Computed values

LaMgIr₂Ga₂ [P3̄m1] was studied in r2SCAN, where its electrons per atom (filled shells, Ga 4s) equals 1.3, its band centre from the Fermi level (filled shells, Ga 4s) equals -7.10 eV, its electrons per atom (filled shells, Ga 4p) equals 2.3 and its band centre from the Fermi level (filled shells, Ga 4p) equals -3.42 eV.
C₂₆H₂₀CoN₁₀S₂ [C2/m] was studied in r2SCAN+rVV10, where its electrons per atom (filled shells, H 1s) equals 0.7, its band centre from the valence band top (filled shells, H 1s) equals -7.67 eV, its electrons per atom (filled shells, S 3p) equals 4.4 and its band centre from the valence band top (filled shells, S 3p) equals -2.39 eV.
Within r2SCAN, antiperovskite Sm₃TlC is found to have an electrons per atom (filled shells, Sm 5d) of 1.9, an electrons per atom (filled shells, Tl 6s) of 1.4, a band centre from the Fermi level (filled shells, Tl 6s) of -6.23 eV, an electrons per atom (filled shells, Tl 6p) of 2.6, a band centre from the Fermi level (filled shells, Tl 6p) of -0.96 eV and an electrons per atom (filled shells, C 2p) of 3.2.
Within r2SCAN, Zr₂In₅ [P4/mbm] is found to have an electrons per atom (filled shells, Zr 4d) of 3.2, a band centre from the Fermi level (filled shells, Zr 4d) of -1.59 eV, an electrons per atom (filled shells, In 5s) of 1.1, a band centre from the Fermi level (filled shells, In 5s) of -5.59 eV, an electrons per atom (filled shells, In 5p) of 2.0 and a band centre from the Fermi level (filled shells, In 5p) of -2.78 eV.
Within r2SCAN+U, KMo3O6(PO4)2 [P21/m] is found to have an electrons per atom (filled shells, O 2p) of 4.8 and a band centre from the valence band top (filled shells, O 2p) of -3.66 eV.
Within r2SCAN+rVV10, Ni5SbSe2 [I4/mmm] is found to have an electrons per atom (filled shells, Se 4p) of 4.5 and a band centre from the Fermi level (filled shells, Se 4p) of -4.21 eV.
Within r2SCAN+rVV10, Ba₂Sn₃Bi₄ [P1̄] is found to have an electrons per atom (filled shells, Ba 5p) of 6.0, a band centre from the Fermi level (filled shells, Ba 5p) of -13.82 eV, an electrons per atom (filled shells, Sn 5s) of 1.6, a band centre from the Fermi level (filled shells, Sn 5s) of -6.87 eV, an electrons per atom (filled shells, Sn 5p) of 2.7 and a band centre from the Fermi level (filled shells, Sn 5p) of -2.43 eV.
Within r2SCAN, Ti2CoIr2AuAl2 [P-4m2] is found to have an electrons per atom (filled shells, Ti 3d) of 2.9, a band centre from the Fermi level (filled shells, Ti 3d) of -2.77 eV, an electrons per atom (filled shells, Co 3d) of 7.8, a band centre from the Fermi level (filled shells, Co 3d) of -2.53 eV, an electrons per atom (filled shells, Ir 5d) of 8.1 and a band centre from the Fermi level (filled shells, Ir 5d) of -3.48 eV.
monoclinic indium vanadate [C2/m] was studied in r2SCAN, where its electrons per atom (filled shells, O 2p) equals 4.8 and its band centre from the valence band top (filled shells, O 2p) equals -2.13 eV.
Ba₅Ag₂Sn [I4/mcm] was studied in r2SCAN, where its electrons per atom (filled shells, Ba 5p) equals 6.0, its band centre from the Fermi level (filled shells, Ba 5p) equals -14.54 eV, its electrons per atom (filled shells, Ag 4d) equals 9.9, its band centre from the Fermi level (filled shells, Ag 4d) equals -4.93 eV, its electrons per atom (filled shells, Sn 5s) equals 1.8 and its band centre from the Fermi level (filled shells, Sn 5s) equals -6.59 eV.
Within r2SCAN, Tm-124 (Ba₂TmCu₄O₈) is found to have an electrons per atom (filled shells, O 2p) of 5.1 and a band centre from the Fermi level (filled shells, O 2p) of -3.23 eV.
La₈As₄Se₃ [C2/m] was studied in r2SCAN+rVV10, where its electrons per atom (filled shells, La 5d) equals 2.0, its electrons per atom (filled shells, La 4f) equals 0.2, its band centre from the Fermi level (filled shells, La 4f) equals -2.24 eV, its electrons per atom (filled shells, As 4s) equals 1.5, its band centre from the Fermi level (filled shells, As 4s) equals -10.48 eV and its electrons per atom (filled shells, As 4p) equals 3.7.
La₂IrIn [P4/mmm] was studied in r2SCAN, where its electrons per atom (filled shells, In 5s) equals 1.3, its band centre from the Fermi level (filled shells, In 5s) equals -5.16 eV, its electrons per atom (filled shells, In 5p) equals 2.0 and its band centre from the Fermi level (filled shells, In 5p) equals -1.46 eV.
Within r2SCAN, MgCuAs [Pnma] is found to have an electrons per atom (filled shells, Cu 3d) of 9.8, a band centre from the valence band top (filled shells, Cu 3d) of -3.62 eV, an electrons per atom (filled shells, As 4s) of 1.8, a band centre from the valence band top (filled shells, As 4s) of -11.95 eV, an electrons per atom (filled shells, As 4p) of 4.7 and a band centre from the valence band top (filled shells, As 4p) of -4.01 eV.
Within r2SCAN+rVV10, C₅H₅AgN₂O₂ [P2₁/c] is found to have an electrons per atom (filled shells, Ag 4d) of 9.8, a band centre from the valence band top (filled shells, Ag 4d) of -1.97 eV, an electrons per atom (filled shells, C 2p) of 2.6, a band centre from the valence band top (filled shells, C 2p) of -5.84 eV, an electrons per atom (filled shells, O 2p) of 4.7 and a band centre from the valence band top (filled shells, O 2p) of -3.73 eV.
Within r2SCAN+U, AgNiCoF6 [C2/c] is found to have an electrons per atom (filled shells, F 2p) of 5.7 and a band centre from the valence band top (filled shells, F 2p) of -4.33 eV.
NbVNi₄ [C2/m] was studied in r2SCAN, where its electrons per atom (filled shells, Nb 4d) equals 4.5, its band centre from the Fermi level (filled shells, Nb 4d) equals -2.98 eV, its electrons per atom (filled shells, V 3d) equals 3.9, its band centre from the Fermi level (filled shells, V 3d) equals -2.12 eV, its electrons per atom (filled shells, Ni 3d) equals 8.8 and its band centre from the Fermi level (filled shells, Ni 3d) equals -2.13 eV.
Within r2SCAN, barium stannate (BaSnO₃) [R3̄] is found to have an electrons per atom (filled shells, Ba 5p) of 5.9, a band centre from the valence band top (filled shells, Ba 5p) of -10.43 eV, an electrons per atom (filled shells, Sn 5s) of 0.7, a band centre from the valence band top (filled shells, Sn 5s) of -5.51 eV, an electrons per atom (filled shells, Sn 5p) of 0.9 and a band centre from the valence band top (filled shells, Sn 5p) of -2.97 eV.
Within r2SCAN, ScFe4P2 [P42/mnm] is found to have an electrons per atom (filled shells, Sc 3d) of 2.0, a band centre from the Fermi level (filled shells, Sc 3d) of -2.48 eV, an electrons per atom (filled shells, Fe 3d) of 6.8, a band centre from the Fermi level (filled shells, Fe 3d) of -2.84 eV, an electrons per atom (filled shells, P 3p) of 4.0 and a band centre from the Fermi level (filled shells, P 3p) of -4.96 eV.
Within r2SCAN+rVV10, Ba6PtS5 [C2/m] is found to have an electrons per atom (filled shells, Ba 5p) of 6.0, a band centre from the valence band top (filled shells, Ba 5p) of -11.52 eV, an electrons per atom (filled shells, Pt 5d) of 9.7, a band centre from the valence band top (filled shells, Pt 5d) of -0.43 eV, an electrons per atom (filled shells, S 3p) of 5.5 and a band centre from the valence band top (filled shells, S 3p) of -0.75 eV.
Within r2SCAN+U, Sr₂TiF₇ [P2₁/c] is found to have an electrons per atom (filled shells, Ti 3d) of 1.9, a band centre from the valence band top (filled shells, Ti 3d) of -3.41 eV, an electrons per atom (filled shells, F 2p) of 5.7 and a band centre from the valence band top (filled shells, F 2p) of -5.29 eV.
Within r2SCAN+U, K₄Cu₃CdF₁₂ [Im3̄m] is found to have an electrons per atom (filled shells, K 3p) of 6.0, a band centre from the valence band top (filled shells, K 3p) of -12.17 eV, an electrons per atom (filled shells, Cu 3d) of 9.1, a band centre from the valence band top (filled shells, Cu 3d) of -3.96 eV, an electrons per atom (filled shells, Cd 4d) of 9.9 and a band centre from the valence band top (filled shells, Cd 4d) of -7.49 eV.
Within r2SCAN, MgBe2H6 [Ibam] is found to have an electrons per atom (filled shells, H 1s) of 1.2 and a band centre from the valence band top (filled shells, H 1s) of -1.91 eV.
15R-BaMnO3 [R-3m] was studied in r2SCAN+U, where its electrons per atom (filled shells, Ba 5p) equals 5.9, its band centre from the valence band top (filled shells, Ba 5p) equals -10.48 eV, its electrons per atom (filled shells, Mn 3d) equals 4.8, its band centre from the valence band top (filled shells, Mn 3d) equals -3.63 eV, its electrons per atom (filled shells, O 2p) equals 5.1 and its band centre from the valence band top (filled shells, O 2p) equals -2.18 eV.